Simulation summary

DFT (r2SCAN) gives CsFeGeO4 in C2 a net magnetic moment of 0.0 μB/atom. DFT (r2SCAN) predicts that Cs5InSn3 in P21/m has a theoretical band gap of 0.6 eV.